Q: What does GGA-PBE give for the Zr-Cu-In-Bi compound ZrCuInBi in P4/nmm (+2% biaxial strain parallel to (001))?
A: The mean atomic volume is 21.7 Å3/atom.